transition-state theory on PBEsol with r²SCAN+rVV10's prefactor run on one Cu adatom on Cu(100) with substitutional Ir at x = 0.25 in the first atomic layer (remark: not checked against measurements; the adatom is partly embedded, or the surface buckles under it; the added element's arrangement is assumed) finished: rate per path of hopping in the easiest direction (25 °C) = 24000 s⁻¹, rate per path of hopping in the easiest direction (100 °C) = 1.1e+06 s⁻¹, rate per path of hopping in the easiest direction (250 °C) = 8e+07 s⁻¹, rate per path of hopping in the easiest direction (400 °C) = 8.9e+08 s⁻¹
transition-state theory on r²SCAN+rVV10 run on a single Co adatom on one layer of pseudomorphic Rh on Ru(0001) (remark: not checked against measurements; the added element's arrangement is assumed) finished: rate per path of hopping in the easiest direction (25 °C) = 1.6e+10 s⁻¹, rate per path of hopping in the easiest direction (100 °C) = 4.2e+10 s⁻¹